{"formula": "Cd3AsCl2Br", "sg": "Pm", "case": "S substituting for Cl (2-fold site), 1 in 8", "xc": "HSE06", "calculated widest gap near the Fermi level [eV]": 1.292, "calculated gap between filled and empty levels [eV]": 0.000}
{"formula": "Rb2CuBr3", "sg": "Pnma, #62", "xc": "r2SCAN+D3(BJ)-ATM", "calculated widest gap near the Fermi level [eV]": 2.290, "calculated gap between filled and empty levels [eV]": 2.290}
{"formula": "GaAl5P6", "sg": "R3", "case": "Hg substituting for Al (site 2 of 3), 1 in 20", "xc": "HSE06", "remark": "doubtful: the cell isn't fully relaxed", "calculated widest gap near the Fermi level [eV]": 2.307, "calculated gap between filled and empty levels [eV]": 0.000}
{"formula": "Hf3Sn2S7Se3", "sg": "P3m1", "xc": "LC-ωPBE", "calculated widest gap near the Fermi level [eV]": 5.508, "calculated gap between filled and empty levels [eV]": 5.508}
{"formula": "HgZn3S2Se2", "sg": "P3m1, #156", "case": "neutral Hg antisite on the Se site (site 3 of 4), 48-atom cell", "xc": "r2SCAN", "calculated widest gap near the Fermi level [eV]": 0.423, "calculated gap between filled and empty levels [eV]": 0.423}
{"formula": "monoclinic indium germanate", "xc": "HSEsol", "calculated widest gap near the Fermi level [eV]": 3.976, "calculated gap between filled and empty levels [eV]": 3.976, "experimental value": "band gap 4.43 eV"}
{"formula": "Rb3FeO3", "sg": "C2/m, #12", "xc": "HISS", "calculated widest gap near the Fermi level [eV]": 4.275, "calculated gap between filled and empty levels [eV]": 4.275, "largest spin moment on one atom [μB]": 3.927}
{"formula": "Li4Ca3Si2N6", "sg": "C2/m, #12", "case": "neutral interstitial N, 30-atom cell", "xc": "HSE06", "calculated widest gap near the Fermi level [eV]": 2.326, "calculated gap between filled and empty levels [eV]": 2.326, "net spin moment of the cell [μB]": 1, "largest spin moment on one atom [μB]": 0.251}